First-principles data

- ZnSe (zinc(II) selenide): GW (G₀W₀@LDA) theoretical smallest direct gap 1.813 eV [experimental value: band gap = 2.82 eV (zincblende, direct)]
- trigonal HfSi5C6 (#156): PET-OMAD-S (machine-learned potential) volume 11.2 Å³ per atom